First-principles data

Crystal & Symmetry & Case & Method & Remark & ²⁹Si isotropic hyperfine coupling constant [MHz] & Anisotropic ²⁹Si hyperfine constant b (A∥ = a + 2b) [MHz] \\
\hline
diamond cubic Si & Fd-3m & vacancy of Si next to interstitial F, charge 0, spin 1/2, about Cs symmetry, nucleus: Si with 4 Si at 2.35 to 2.36 Å, 5.82 Å from the atom with the most spin & PBEsol on HSE06 geometries & the isotropic part lacks core polarization & -23.4 & -1.69 \\